DFT results

The reaction [C6H6O3P]* + Ru(tmm)(CO)3 → [C6H6O3P]Ru(tmm)(CO)2* + CO (Ru(tmm)(CO)3 = tricarbonyl(trimethylenemethane)ruthenium) at a full inhibitor layer of phenylphosphonic acid (bound by PhPO3H2 + OH* → PC6H6O3* + H2O; 3.4 per nm²), less one molecule per cell, on amorphous SiO2 with 4.1 OH per nm² (1.45 nm² cell) was studied in optB88-vdW//r2SCAN+rVV10 (remark: not checked against measurements; one patch of a glass that a learned potential made; the slab has a lower form), where its final-state energy with products adsorbed, relative to reactants at infinite separation equals 0.08 eV and its E(separated products) − E(separated reactants) equals 0.30 eV.

The reaction HfCp(NMe2)3 → Hf(C5H5)(NMe2)2* + NMe2* (HfCp(NMe2)3 = (cyclopentadienyl)tris(dimethylamido)hafnium) at a full inhibitor layer of butyltrihydroxysilane (bound by Si(nBu)(OH)3 → SiC4H11O3* + ½ H2; 5.1 per nm²), less one molecule per cell, on pristine Ru(0001) (1.57 nm² of surface per supercell) was studied in optB88-vdW//r2SCAN+rVV10 (remark: not checked against measurements; from a constrained structure, not a true saddle; the reference layer relaxed to a lower form), where its apparent barrier (transition state vs. separated reactants) equals 4.52 eV, its activation energy Ea referenced to the adsorbed state equals 5.46 eV and its ΔETS, inhibited minus uninhibited surface, each at its best site equals 6.22 eV.